First-principles data

Cu impurity in Ta in P4₂/mnm was studied in optB86b-vdW on r2SCAN geometries (remark: the same calculation in r2SCAN missed its lab check), where its activation energy for interstitial diffusion at equilibrium, referenced to the most stable site equals 3.09 eV.

Within r2SCAN meta-GGA, P63mc 4H-SiC with 0.781% substitution of Si by As (3.8×10²⁰ cm⁻³) (periodic array of neutral dopants, site beside 4 C (quasi-cubic), at the undoped r2SCAN lattice, site symmetry 3m, no spin-orbit coupling) (remark: not checked against measurements; another form is close in energy, and other methods may prefer it) is found to have an E_F − E_C (rigid-band approximation, undoped host at the same electron concentration) of 0.212 eV and a rigid-band DOS at E_F of the host at the same n-type carrier concentration of 4e+21 per eV per cm³.

wz-AlN with Sc on 16.7% of all cation sites, added plane by plane to adjacent (0001) layers (stress-free, Al40Sc8N48 cell, lowest unconstrained path found for polarization reversal in 48 formula units) was studied in DFT-LDA (remark: not checked against measurements), where its ferroelectric switching barrier equals 79.0 meV per formula unit.

the SiHN(CH₃)₂* → N(CH₃)₂* + SiH* reaction on nickel-terminated δ-Ni₂Si(100) (axes b < a < c) was studied in optB88-vdW//rev-vdW-DF2 (remark: not checked against measurements), where its surface reaction energy ΔE, each adsorbate in its own cell equals 0.32 eV.

Within scalar-relativistic r2SCAN, an isolated pair of neutral F and S atoms (lowest electronic state found, relative to the separate atoms) (remark: not checked against measurements) is found to have a two-body interaction energy at 1.4 Å separation of -2.830 eV.

Within transition-state theory on ωB97M(2)//PBE0-D3(BJ), the gas-phase reaction TeH(nPr) → TeH2 + propene (remark: not checked against measurements) is found to have a log10[k∞(200 °C)/s⁻¹] of -11.0, a log10[k∞(300 °C)/s⁻¹] of -6.5 and a log10[k∞(400 °C)/s⁻¹] of -3.4.

Within harmonic transition-state theory on RPBE//rev-vdW-DF2, cyclo[C(CH₃)CH₂CH₂CH₂CH₂]* + * → cyclo[C(CH₃)CH₂CH₂CH₂CH]* + H* on Al₃Sc(111) (Al/Sc-terminated) is found to have a log10 k_f(200 °C) in s⁻¹ of 9.3, a log10 k_f(300 °C) in s⁻¹ of 10.0, a log10 k_f(400 °C) in s⁻¹ of 10.6 and a log10 of the reverse rate constant in s⁻¹ at 300 °C, per site at unit coverages of 4.8.

Within PBEsol on r2SCAN geometries, Ir substituted at the Zr position in non-crystalline Ru₅₀Zr₅₀ (mean over sites) (remark: the same calculation in r2SCAN missed its lab check; a learned potential made the glass; only 1 site gave a value; sites were chosen for an easy hop of the host's atom) is found to have a vacancy-assisted diffusion activation energy measured from the Zr self-diffusion value (difference of migration barriers, less the binding to the vacancy) of 0.20 eV.